{"compound": "Ir2PtNi", "space_group": "P4/mmm", "method": "mBEEF", "volume [Å³/atom]": 13.0}
{"compound": "C3Cl6", "space_group": "P-1", "method": "r2SCAN+D3(BJ)", "calculated smallest direct gap [eV]": 3.564}
{"compound": "TiZr3Ni4", "space_group": "Pmmm", "method": "PET-OMat-S (machine-learned potential)", "volume [Å³/atom]": 15.8}
{"compound": "CuAl2-type iron digermanide", "system": "+3% shear strain between [110] and [001]", "method": "PBEsol+DMFT", "largest lasting moment of a d shell in the paramagnet [μB]": 0.806, "largest instantaneous moment of a d shell [μB]": 1.832, "mass enhancement of the quasiparticles": 2.289}